DFT results

According to LDA, Pb2NbSnO6 in P4/mmm, no. 123 has an enthalpy of formation of -1.99 eV per atom.